Sc5ZrZn4 in P4/mmm, (100) surface, ending in ZrZn4 over 5 Sc by r2SCAN meta-GGA -> work function Φ 3.94 eV
Mn2CoGa in Imm2, (101) surface, top layer Mn, then Mn and Ga by r2SCAN meta-GGA -> work function Φ 3.72 eV
VMoAs2 in Pmc2_1, (001) surface, top layer As, then Mo by r2SCAN meta-GGA -> work function Φ 5.11 eV
Ti4CO5 in C2/m, (201) surface, top layer O, then O, Ti and Ti by r²SCAN+U -> work function Φ 4.44 eV
Rb2In3 in I4/mmm, (102) surface, top layer RbIn2, then Rb2In2 by r2SCAN meta-GGA -> work function Φ 2.02 eV
Tb16B4Br23 in C2/m, (110) surface, top layer 4 Br (out of 9 Br), then 5 Tb by r²SCAN+rVV10 -> work function Φ 3.61 eV
Ni2AuSn4 in R-3m, (10-11) surface, top layer Sn, then Sn and Ni by r2SCAN meta-GGA -> work function Φ 4.49 eV
IrP2 in P2_1/c, (001) surface, top layer P, then P and Ir by r2SCAN meta-GGA -> work function Φ 4.96 eV